DFT results

SnSc<sub>2</sub>MgO<sub>6</sub> (#148) / r2SCAN meta-GGA / bulk modulus K: 124 GPa
GaPt<sub>5</sub>As(001) surface (#123) / RPBE / H adsorption energy (RPBE): -0.24 eV